Calculated properties

Formula; Space group; System; Theory; Result
triclinic RhSrF₆(101̄); P1̄, #2; top layer F, then F, F and SrRh; DFT-r2SCAN; F surface-atom displacement along the outward normal, referenced to the slab center 0.03 Å
rhombohedral RhNi₃Mg₂(011̄2); R3̄m, #166; top layer a half-occupied layer of Ni, then Mg; DFT-r2SCAN; Ni surface-atom displacement along the outward normal, referenced to the slab center -0.12 Å
orthorhombic MoVAlO₇(410); Pnma, #62; top layer O, then O and 2 O; DFT-r2SCAN; O surface-atom displacement along the outward normal, referenced to the slab center 0.77 Å
cubic Cs₃SbS₃(100); P2₁3, #198; top layer S, then 2 Cs; r2SCAN+rVV10; S surface-atom displacement along the outward normal, referenced to the slab center -0.05 Å
monoclinic Sc₂Te₃ (scandium(III) telluride); C2/m, #12; (010) surface plane, top layer ScTe₂, then Sc₂Te₂; r2SCAN+rVV10; "Sc surface-atom displacement along the outward normal, referenced to the slab center -0.38 Å; Te surface-atom displacement along the outward normal, referenced to the slab center 0.10 Å"
C14H20CuN4O12Zn; P-1; (-111) surface, ending in H over H, O, H2O2, H and C2H; r2SCAN+rVV10; H surface-atom displacement along the outward normal, referenced to the slab center -0.05 Å
wurtzite cadmium telluride(101̄0); P6₃mc, #186; top layer CdTe, then CdTe; r2SCAN+rVV10; "Cd surface-atom displacement along the outward normal, referenced to the slab center -0.71 Å; Te surface-atom displacement along the outward normal, referenced to the slab center 0.25 Å"
Zn2WO4; C2/c; (110) surface, ending in Zn over O; r2SCAN+U; Zn surface-atom displacement along the outward normal, referenced to the slab center -0.46 Å
CoSn-type PbRh(0001); -; top layer a half-occupied layer of Pb, then Rh₃Pb; DFT-r2SCAN; Pb surface-atom displacement along the outward normal, referenced to the slab center -0.05 Å
type-II clathrate germanium(100); -; top layer 2 Ge, then 4 Ge; DFT-r2SCAN; Ge surface-atom displacement along the outward normal, referenced to the slab center -0.54 Å
orthorhombic In₉Ni₄Pr₁₁(010); Cmmm, #65; top layer 2 In, then 2 Pr; DFT-r2SCAN; In surface-atom displacement along the outward normal, referenced to the slab center -0.06 Å
V7Ge; Pm-3; (110) surface, ending in half a plane of V over 2 V and VGe; DFT-r2SCAN; V surface-atom displacement along the outward normal, referenced to the slab center -0.17 Å
Al2(SO4)(OH)3Cl·6H2O; C2/c; (11-1) surface, ending in O (out of OH2) over H, 2 H (out of OH2) and H; r2SCAN+rVV10; O surface-atom displacement along the outward normal, referenced to the slab center -0.80 Å
HgMo6S8; R-3; (11-20) surface, ending in S over MoS; DFT-r2SCAN; S surface-atom displacement along the outward normal, referenced to the slab center 0.08 Å
tetragonal Ti₆CN₂(110); P4₂/mnm, #136; top layer 3 Ti, then Ti₆C₂N₄; DFT-r2SCAN; Ti surface-atom displacement along the outward normal, referenced to the slab center -0.13 Å
KRh2P2; I4/mmm; (101) surface, ending in half a plane of K over Rh; DFT-r2SCAN; K surface-atom displacement along the outward normal, referenced to the slab center 0.01 Å